First-principles data

| Crystal | Symmetry | Method | Electron effective mass m* [m_0] |
|---|---|---|---|
| tetragonal LiCaMoF6 | P42nm | r²SCAN+U | 3.30 |
| rhombohedral AlSe | R-3m | r²SCAN+rVV10 | 0.45 |
| monoclinic K2Mn2C12O12·2H2O | P21/c | r²SCAN+rVV10 | 39.00 |
| trigonal Cs2GdTbTe4 | P-3m1 | r²SCAN+rVV10 | 0.54 |